Calculations on a Si vacancy with added 2 H near the interface of SiO2 on the polar faces of 4H-SiC (0.7 Å into the 4H-SiC from interface 1, the Si face, (0001), of 4H-SiC against SiO2) with TASK (remark: one site in one model; the same calculation in HSE06 missed its lab check) yield an Et − Ev (-1/-2), 4H-SiC of 1.51 eV.